Compound & Symmetry & Theory & Remark & Formation energy from the elements [eV/atom] \\
\hline
Pd7InSb2 & I4/mmm & optB88-vdW & doubtful: it includes the strain energy of another functional's geometry & -0.26 \\